Within PBEsol on HSE06 geometries, Ti replacing Hf neighboring Sc replacing Hf in o-hafnium dioxide (space group Pca21) (charge 0, spin 1/2, about C1 symmetry, nucleus: Hf with 7 O at 2.02 to 2.30 Å, 2.3 Å from the atom with the most spin) (remark: hardly checked against measurements for such a metal; a lower, rearranged state exists; the electron may be partly the host's own; the isotropic part lacks core polarization) is found to have a ¹⁷⁷Hf Fermi contact hyperfine interaction of -10.7 MHz and a ¹⁷⁷Hf anisotropic hyperfine parameter b (A∥ = a + 2b) of -0.34 MHz.